Simulation summary

We ran rev-vdW-DF2 on an ordered monolayer of the sulfonic acid C12H26O3S (R-SO3H → RSO3* + ½ H2, R = dodecyl) on bare Cu(111) substrate (remark: not checked against measurements; a small difference, which magnifies errors) and found that its reaction energy per additional molecule as coverage goes from 3.64 to 4.55 nm⁻² (negative if favourable) is -2.3 eV and its reaction energy per additional molecule as coverage goes from 4.55 to 5.21 nm⁻² (negative if favourable) is -1.4 eV. When an ordered monolayer of the sulfonic acid C6H6O3S (R-SO3H → RSO3* + H*, R = phenyl, H* on a surface anion) on bare (0001)-oriented α-Al2O3 substrate is calculated with optB88-vdW on rev-vdW-DF2 geometries (remark: not checked against measurements; a small difference, which magnifies errors; at one density or more, includes a rearrangement of the surface), the reaction energy per additional molecule as coverage goes from 3.41 to 5.11 nm⁻² (negative if favourable) is -2.3 eV.